GGA-PBEsol gives RbGeF2Cl (010) (space group P2_1/m) (slab thickness = 18.0 Å) an ionization potential (IP) of 5.66 eV.

GGA-PBEsol gives BaSrO2 (11-20) (space group P-6m2) (slab thickness = 5.5 Å) an ionization potential (IP) of 2.25 eV.

HSE06 hybrid DFT gives Sr2TeH2 (100) (space group I4/mmm) (slab thickness = 6.2 Å) (remark: doubtful: the run may have ended in a false, metastable or unconverged electronic or spin state) an ionization potential (IP) of 4.30 eV.

HISS gives an isolated sheet of Mn3PtS8 (space group R-3m) (1L) an ionization potential (IP) of 6.52 eV.

GGA-PBEsol predicts that Li4CuNCl2 (100) (space group Immm) (slab thickness = 7.2 Å) has an ionization potential (IP) of 3.39 eV.

HSE06 hybrid DFT predicts that MgSe2 (010) (space group C2/m) (slab thickness = 8.9 Å) has an ionization potential (IP) of 5.41 eV.

AM05 gives TiGeO4 (001) (space group P2_1/c) (slab thickness = 9.8 Å) an ionization potential (IP) of 6.49 eV.

r2SCAN+D3(BJ)-ATM predicts that NaAlSe2 (100) (space group I4/mcm) (slab thickness = 7.5 Å) has an ionization potential (IP) of 6.47 eV.

vdW-DF2 gives Si4CGe3 (11-20) (space group P3m1) (slab thickness = 7.4 Å) an ionization potential (IP) of 5.17 eV.

HSE06+D3 gives an isolated sheet of Mo2SeS3 (space group Pm) (2 monolayers) (remark: doubtful) an ionization potential (IP) of 6.21 eV.

r2SCAN+rVV10 gives a sheet of AgCoCl3 an ionization potential (IP) of 6.52 eV.

HSE06+D3 predicts that an isolated sheet of NbSe2Cl2 (space group P-1) (2 monolayers) has an ionization potential (IP) of 5.84 eV.

HSE06 hybrid DFT predicts that Ag2GeSSe2 (010) (space group Cmc2_1) (slab thickness = 10.7 Å) has an ionization potential (IP) of 6.01 eV.

HSE06 hybrid DFT gives the (100) facet of zirconium titanate (ZrTiO4) (space group P-42_1m) (slab thickness = 11.8 Å) an ionization potential (IP) of 8.49 eV.

WC gives pyrite-type SiN2 (001) (slab thickness = 4.4 Å) an ionization potential (IP) of 5.72 eV.

DFT-LDA gives CaLa2ZrO6 (11-20) (space group R-3) (slab thickness = 11.9 Å) an ionization potential (IP) of 5.64 eV.

r2SCAN meta-GGA predicts that LuAgTe2 (100) (space group P-42_1m) (slab thickness = 3.4 Å) has an ionization potential (IP) of 5.29 eV.

HISS+SOC predicts that BeGeN2 (010) (space group Pna2_1) (slab thickness = 14.8 Å) has an ionization potential (IP) of 7.32 eV.

HSEsol gives a (100) thin film of K2MgGeSe4 (~12 Å thick, indexed on the ordered crystal's axes) an ionization potential (IP) of 6.46 eV.

HSEsol predicts that LuCoH3 (100) (space group Cmcm) (slab thickness = 3.5 Å) (remark: doubtful: this k-mesh is coarse for a metal) has an ionization potential (IP) of 2.96 eV.

r2SCAN meta-GGA predicts that the (100) surface of Pd2SeS3 (space group P21) (17.3 Å film) has an ionization potential (IP) of 4.88 eV.

MS-B86bl predicts that a sheet of ZrSnPtS6 (space group Cm) (2 layers) has an ionization potential (IP) of 6.39 eV.

N12-SX gives LaTlSSe (11-20) (space group R3m) (slab thickness = 10.7 Å) an ionization potential (IP) of 4.44 eV.

r2SCAN+D3(BJ) predicts that an isolated sheet of NpSeO5 (space group P2_1/m) (2 monolayers) has an ionization potential (IP) of 6.58 eV.